DFT results

Compound  Space group  System  Method  Remark  Result
tetragonal tungsten disilicide  #139  C11b structure, in tension along [111], other stresses relaxed  r²SCAN  past the first instability in r2SCAN  distance between the Si-Si neighbours that the load stretches most (at 19.7% tensile strain) 3.214 Å; distance between the Si-Si neighbours that the load stretches most (at 20% tensile strain) 3.204 Å
cubic nickel disilicide  #225  fluorite-type structure, in tension along [100], other stresses relaxed  r²SCAN  past the first instability in r2SCAN  distance between the Si-Si neighbours that the load stretches most (at 40% tensile strain) 3.769 Å; distance between the Si-Si neighbours that the load stretches most (at 42.5% tensile strain) 3.836 Å; distance between the Si-Si neighbours that the load stretches most (at 45% tensile strain) 3.903 Å; distance between the Si-Si neighbours that the load stretches most (at 47.5% tensile strain) 3.970 Å; distance between the Si-Si neighbours that the load stretches most (at 50% tensile strain) 4.038 Å; distance between the Si-Si neighbours that the load stretches most (at 52.5% tensile strain) 4.105 Å